First-principles data

## borophosphosilicate glass with three B and two P to 14 Si (modelled as Si28B6P4O75), reaction Si-O + H2S → Si-SH + H-O of one molecule with one Si-O bond, at one 1.62 Å bond picked as typical, with the attacked Si bonded to 4 O, and the leaving O to 2 Si at an angle of 143° to the bond
PBE0-D3(BJ) on r2SCAN+rVV10 geometries results
remark: barely checked against measurements; the glass is a bond-switching model; probably about 0.2 eV too low, to judge by coupled cluster on molecules
energy of the activated complex relative to the free gas and the bare glass: 2.03 eV
activation energy relative to the molecule's lowest-energy state next to the bond: 1.65 eV

## adsorbate-free β-Si3N4(0001), C atom (bonded to 3 H and C; 1.8 Å above the adsorbate-free surface's top heavy atom) of intact adsorbed Ti(OiPr)4, coverage 0.67 per nm²
HSE06 ΔSCF on r2SCAN+rVV10 geometries results
remark: its lab check passed, but had no case like this; the surface is metastable, as it has a lower form
BE(C 1s) relative to E_vac of the surface prior to adsorption (single-line experimental calibration): 290.78 eV

## NH2 adsorbed on Ru(0001) precovered with 1.9 Me-amd per nm², 1.59 nm² cell, Me-amd: N,N'-dimethylacetamidinate
optB88-vdW//rev-vdW-DF2 results
remark: the same calculation in rev-vdW-DF2 missed its lab check on clean surfaces; the clean surface's cell may differ in width
adsorption energy penalty vs. the clean surface (positive = weaker binding): 0.15 eV

## one Br atom on free-standing graphene with a divacancy whose 4 rim atoms are replaced by O
RPBE-D3(0) on r2SCAN+rVV10 geometries results
remark: r2SCAN+rVV10 missed the one such barrier measured; bonds of the sheet break open; the atom probably desorbs more easily than it passes; partly strain, at r2SCAN+rVV10's lattice constant
E_a for sheet penetration from the landing site: 3.32 eV